Simulation summary

crystal  symmetry  case  theory  result
NiCrO4  #63  -  DFT-r2SCAN  maximum distance from Ni to its first-shell neighbors 2.033 Å
Pt3NiSi4  #6  (001) biaxial strain, ε = -1%  DFT-PBEsol  maximum distance from Ni to its first-shell neighbors 2.840 Å; lattice strain perpendicular to the (001) planes 1.028 %
ordered PtNiGe0.5Si1.5  #6  (100) biaxial strain, ε = -1.6%  DFT-PBE  maximum distance from Ni to its first-shell neighbors 2.897 Å; lattice strain perpendicular to the (100) planes 1.490 %
RuNiSi2  #4  under uniaxial strain of -1% in the [010] direction  DFT-r2SCAN  maximum distance from Ni to its first-shell neighbors 2.891 Å; avg. transverse strain εT 0.352 %
NiVAs2  Pmn21  -1.6% uniaxial strain along [100]  DFT-PBEsol  maximum distance from Ni to its first-shell neighbors 2.917 Å; avg. transverse strain εT 0.500 %
MnP-type NiSi  Pnma  +2.4% biaxial strain in the (001) plane  DFT-PBEsol  maximum distance from Ni to its first-shell neighbors 2.692 Å; lattice strain perpendicular to the (001) planes -2.578 %
CoNi4Si10  Immm  +2% uniaxial strain along [001]  DFT-PBE  maximum distance from Ni to its first-shell neighbors 2.384 Å; avg. transverse strain εT -0.627 %
Ru7Ni3  #38  -  DFT-PBE  maximum distance from Ni to its first-shell neighbors 2.690 Å
MnCoNi2  #25  (001) biaxial strain, ε = -4.5%  DFT-PBEsol  maximum distance from Ni to its first-shell neighbors 2.495 Å; lattice strain perpendicular to the (001) planes 4.812 %
Pd5NiGe3  #38  (001) biaxial strain, ε = -1.6%  DFT-r2SCAN  maximum distance from Ni to its first-shell neighbors 2.391 Å; lattice strain perpendicular to the (001) planes 2.100 %
BaNi2As2  #12  (001) biaxial strain, ε = +0.8%  DFT-PBEsol  maximum distance from Ni to its first-shell neighbors 2.369 Å; lattice strain perpendicular to the (001) planes -0.574 %
PdNiSi2  #31  (010) biaxial strain, ε = -3.6%  DFT-PBEsol  maximum distance from Ni to its first-shell neighbors 2.934 Å; lattice strain perpendicular to the (010) planes 4.425 %
NiPt  P2  +0.8% uniaxial strain along [001]  DFT-PBE  maximum distance from Ni to its first-shell neighbors 2.757 Å; avg. transverse strain εT -0.241 %
CoNi7Al8  #47  (001) biaxial strain, ε = +0.5%  DFT-PBE  maximum distance from Ni to its first-shell neighbors 2.512 Å; lattice strain perpendicular to the (001) planes -0.616 %
Ni3In2Sb2  #8  (010) biaxial strain, ε = +1.5%  DFT-PBE  maximum distance from Ni to its first-shell neighbors 3.030 Å; lattice strain perpendicular to the (010) planes -1.502 %
ordered NiGe0.5Si0.5  #31  (010) biaxial strain, ε = -1%  DFT-PBEsol  maximum distance from Ni to its first-shell neighbors 2.878 Å; lattice strain perpendicular to the (010) planes 1.030 %
orthorhombic NiGe  #62  under uniaxial strain of +1.6% in the [100] direction  DFT-PBEsol  maximum distance from Ni to its first-shell neighbors 2.791 Å; avg. transverse strain εT -0.580 %
PdNiGe2  P21/m  +0.5% biaxial strain in the (001) plane  DFT-PBE  maximum distance from Ni to its first-shell neighbors 2.927 Å; lattice strain perpendicular to the (001) planes -0.605 %
Co3Ni2Si10  #12  (001) biaxial strain, ε = +2.4%  DFT-PBE  maximum distance from Ni to its first-shell neighbors 2.376 Å; lattice strain perpendicular to the (001) planes -2.239 %
Fe3CoPdNi  #8  under uniaxial strain of +2.4% in the [001] direction  DFT-PBEsol  maximum distance from Ni to its first-shell neighbors 2.706 Å; avg. transverse strain εT -0.825 %
CuCo2Ni  #25  -  DFT-PBE  maximum distance from Ni to its first-shell neighbors 2.515 Å
Mn2FeNi9  #65  (001) biaxial strain, ε = +2%  DFT-PBEsol  maximum distance from Ni to its first-shell neighbors 2.549 Å; lattice strain perpendicular to the (001) planes -2.281 %
ordered Ni2Ge0.5Si0.5  #59  under uniaxial strain of -1.6% in the [010] direction  DFT-PBE  maximum distance from Ni to its first-shell neighbors 2.726 Å; avg. transverse strain εT 0.338 %
Zr2NiZnGe2  #71  (010) biaxial strain, ε = -2.4%  DFT-PBEsol  maximum distance from Ni to its first-shell neighbors 2.965 Å; lattice strain perpendicular to the (010) planes 1.957 %